Simulation summary

SnSeS [P1], (001) plane strained biaxially by -0.5% | PET-OMat-S+D3(BJ) (machine-learned potential) | energy difference ΔE with respect to the unstrained lattice: 0.526 meV per atom | average in-plane stress (tensile positive): -0.708 GPa
cristobalite-type boron arsenate, +1% strain applied along the [110] axis | GGA-PBE | energy difference ΔE with respect to the unstrained lattice: 0.145 meV per atom | σ (uniaxial, tension positive): 0.706 GPa
ZrSiO4 [F-43m], -1% biaxial strain in the (110) plane | LDA | energy difference ΔE with respect to the unstrained lattice: 1.479 meV per atom | average in-plane stress (tensile positive): -1.021 GPa
LiAgGeS3 [P21], (001) plane strained biaxially by -1% | PET-OMat-S (machine-learned potential) | energy difference ΔE with respect to the unstrained lattice: 0.998 meV per atom | average in-plane stress (tensile positive): -0.723 GPa
ZrTiSi2 [Pmn21], +1.5% uniaxial strain along [100] | PET-OMat-S (machine-learned potential) | energy difference ΔE with respect to the unstrained lattice: 1.743 meV per atom | σ (uniaxial, tension positive): 2.377 GPa
Ga3AlN2AsP [Cm], -0.75% biaxial strain in the (010) plane | LDA | energy difference ΔE with respect to the unstrained lattice: 1.116 meV per atom | average in-plane stress (tensile positive): -1.601 GPa
hcp osmium, -2% strain applied along the [11-20] axis | PET-OMat-S (machine-learned potential) | energy difference ΔE with respect to the unstrained lattice: 11.21 meV per atom | σ (uniaxial, tension positive): -13.02 GPa
barium tritelluride [P-421m], -1.2% strain applied along the [100] axis | PET-OMat-S (machine-learned potential) | energy difference ΔE with respect to the unstrained lattice: 0.311 meV per atom | σ (uniaxial, tension positive): -0.242 GPa
Nb2W2Mo [I4/mmm], (001) plane strained biaxially by +3% | PET-OMat-S (machine-learned potential) | energy difference ΔE with respect to the unstrained lattice: 36.25 meV per atom | average in-plane stress (tensile positive): 11.21 GPa
Zn7S2Se5 [R3m], +0.75% strain applied along the [0001] axis | GGA-PBE | energy difference ΔE with respect to the unstrained lattice: 0.307 meV per atom | σ (uniaxial, tension positive): 0.715 GPa
Co5Ag2Cu [P3m1], -2.25% biaxial strain in the (0001) plane, other dimensions held | EAM (force field) | energy difference ΔE with respect to the unstrained lattice: 14.49 meV per atom | average in-plane stress (tensile positive): -8.423 GPa
boron nitride [P-6m2], (0001) plane strained biaxially by +1.5% | r2SCAN+rVV10 | energy difference ΔE with respect to the unstrained lattice: 13.15 meV per atom | average in-plane stress (tensile positive): 15.93 GPa